Calculated properties

When Gd2SeP in R-3m is calculated with DFT (PBE), the mean Fermi velocity is 4.154 10⁵ m/s and the largest spin moment on one atom is 6.910 μB.